DFT results

| Formula | Symmetry | Functional | Result |
|---|---|---|---|
| Nb3Cr3N | Fd-3m | DFT-r2SCAN | shear modulus 119 GPa; Young's modulus 301 GPa |
| MgTiPt2(331) surface | Fm-3m | DFT-PBEsol | work function 4.2 eV |